Task: estimate the DFT (r2SCAN) result for ThAuPo (space group P4/nmm).
Answer: E_f -0.87 eV atom⁻¹

Q: What does BEEF-vdW give for MgMoO4 (space group P-42_1m, tetragonal)?
A: The E_f is -2.23 eV atom⁻¹.
As measured, MgMoO4 (C2/m) has a formation enthalpy of -2.384 eV/atom (298 K).

Q: What does DFT (r2SCAN) give for Ho9O28TaTi6 (space group Cm, monoclinic)?
A: The E_f is -3.68 eV atom⁻¹.

Q: What does DFT (r2SCAN) give for PbO2 (space group P-3m1)?
A: The E_f is -0.82 eV atom⁻¹.
Experiment gives PbO2 (plattnerite, P42/mnm) a formation enthalpy of -277.4 kJ/mol (298.15 K).

Task: estimate the DFT (r2SCAN) result for Zr5Sn3Si (space group P63/mcm).
Answer: E_f -0.77 eV atom⁻¹

Task: estimate the DFT (r2SCAN) result for Li3NbO4 (space group I-43m, cubic).
Answer: E_f -2.63 eV atom⁻¹

Q: What does HSE06+D3 give for I7LaMg2 (space group C2/m, monoclinic)?
A: The E_f is -1.42 eV atom⁻¹.

Q: What does DFT (r2SCAN) give for Cu3KNa2P2 (space group R-3m, rhombohedral)?
A: The E_f is -0.44 eV atom⁻¹.

Q: What does DFT (r2SCAN) give for Zr2ReIn (space group P4/mmm)?
A: The E_f is -0.28 eV atom⁻¹.

Q: What does DFT (r2SCAN) give for AlCsMo2O8 (space group P-4, tetragonal)?
A: The E_f is -2.33 eV atom⁻¹.

Q: What does r²SCAN+rVV10 give for Hg2InLiTe4 (space group I-42m, tetragonal)?
A: The E_f is -0.45 eV atom⁻¹.

Q: What does r²SCAN+rVV10 give for Lu3Ir2Si3 (space group Cmcm)?
A: The E_f is -1.09 eV atom⁻¹.